compound & space group & system & functional & isotropic HFCC for ¹³C [MHz] & ¹³C anisotropic hyperfine parameter b (A∥ = a + 2b) [MHz] & atomic spin population (Voronoi partitioning) [electrons] & l = 0 projected spin population in the atom's PAW sphere [electrons] & spin-up minus spin-down p occupation in the atom's PAW sphere [electrons] \\
\hline
4H-carborundum & P6₃mc, No. 186 & substitutional chlorine on the carbon site (Cl_{C}), 4H polytype, charge +2, spin 1/2, on the hexagonal site of C, about Cs symmetry, nucleus: C with 4 Si at 1.83 to 1.91 Å, 1.83 Å from the atom with the most spin & HSE & 26.7 & 1.67 & 0.029 & 0.003 & 0.002 \\
C & Fd-3m & vacancy of C, charge -1, spin 3/2, about Td symmetry, nucleus: C with 4 C at 1.54 to 1.55 Å, 2.44 Å from the atom with the most spin, mean of 12 alike & HSE & 10.6 & 1.44 & 0.032 & 0.005 & 0.020 \\